Calculated properties

At the r²SCAN level, S8Ti4Zr (R-3m) shows a formation energy per atom of -1.66 eV/atom.

At the r²SCAN level, Cm(OH)2F (P2_1/m) shows a calculated band gap Eg of 3.94 eV.

According to r²SCAN, IrMg4Sr (Pmma) has a Drude plasma energy ħΩ_p of 3.51 eV, an rms Fermi velocity ⟨v_F²⟩^(1/2) of 4.95 ×10⁵ m/s, a λ × ρ0 of 21.5 ×10⁻¹⁶ Ω m², a lowest Drude plasma frequency of 2.66 eV, a Drude plasma energy (maximum over directions) of 3.95 eV and a product of resistivity and electron mean free path along the most favourable axis of 16.4 ×10⁻¹⁶ Ω m².

According to HSE06, ORb6Se2 (P-3m1) has a calculated band gap Eg of 2.68 eV.